compound & case & method & remark & defect correlation energy U_eff [eV] \\
\hline
O-O dimer formed by self-trapped holes (peroxide, defect charge +2) in a-InGaZnO$_4$ prepared at a cooling rate of 3 K/ps & on atoms within a few Å of an O site at the top of the valence band, originally bonded to Ga at 1.86 Å, Zn at 1.88 Å, In at 2.10 Å, Zn at 2.15 Å & r²SCAN & a learned potential made the glass; not checked against measurements, and a related check on crystals missed; a single hole may be bound too weakly; one site in one model; the holes would rather be in the valence band & -0.39 \\